SnCd2Se2Te(11-20) slab [P3m1], slab thickness = 6.3 Å by DFT (PBEsol) → surface energy 0.54 J/m2
BaPbSO6(110) slab [F-43m], slab thickness = 5.9 Å by optB86b-vdW (remark: doubtful: it includes the strain energy of another functional's geometry) → surface energy 0.32 J/m2
FeSi-type RuSi [P2_13], neutral antisite Si on the Ru sublattice (Si_Ru), 32-site supercell by r2SCAN meta-GGA (remark: doubtful) → net spin magnetisation per cell 0.004 μB
ordered Hf0.5Zr0.5S2 [P2/m], 2D form, 1-layer by PET-MAD-S 1.6+D3(BJ) (machine-learned potential) → E_f -1.82 eV atom⁻¹
Pt3TeSSe4, 2D form by DFT (PBEsol) → mean NN distance 2.477 Å, vertical distance between the top and bottom atoms 2.928 Å, unit cell dimension a 3.709 Å, length of lattice vector b 19.26 Å, average distance d_avg from S to the 3 nearest atoms 2.411 Å, average distance d_avg from Te to the 3 nearest atoms 2.623 Å
β-GaSe, 2D form, 4 monolayers by PET-OMat-S+D3(BJ) (machine-learned potential) → energy of cleavage 0.30 J/m2
LuCuNI(11-20) slab [P3m1], slab thickness = 5.6 Å by PBE+D3(BJ) → VBM depth below vacuum 3.50 eV
CuNiAl [I4mm], (100) surface, 4.4 Å film by DFT (PBE) (remark: doubtful) → mean density of states in a window of roughly ±0.2 eV centred on EF 0.572 states/eV per atom
SrFI [P4/nmm], sheet, 1 layer by r2SCAN+D4+SOC → effective mass of electrons 0.43 m0
rutile VO2 [P42/mnm], (001) surface, 7.0 Å film by vdW-DF-cx → magnetic moment 0.20 μB per atom
NiSi, (001) surface slab, t ≈ 11 Å, outermost Ni atoms replaced with Pt by r2SCAN meta-GGA → E_vac − EF 4.66 eV
rock-salt TaC [Fm-3m], B-on-C substitution (B_C), site fraction 1/16 by DFT (PBE) → mean density of states in a window of roughly ±0.4 eV centred on EF 0.316 states/eV per atom